First-principles data

| Compound | System | Theory | Remark | Shortest C–Ti distance between the molecule and the surface (C in the molecule, Ti in the surface) [angstrom] | Vertical distance of the precursor's Mo above the undisturbed layer's highest heavy atom [angstrom] | Total Bader charge of the adsorbed molecule [e] |
|---|---|---|---|---|---|---|
| bare TiN(100) slab | Mo(C6H6)2 adsorbed on a full inhibitor layer of bis(dimethylamino)dimethylsilane (bound by SiMe2(NMe2)2 → SiC4H12N* + C2H6N*; 1.1 per nm²), less one molecule per cell,, lateral cell area: 1.78 nm² | r2SCAN+rVV10 | its electronic state is in doubt | 3.06 | 1.7 | -0.06 |